Simulation summary

With HSE06 hybrid DFT, we obtain for InGa<sub>3</sub>BP<sub>5</sub> (No. 160) (biaxial ε<sub>∥</sub> = -1.5%, (11-20) plane) a volume of 19 A^3/atom.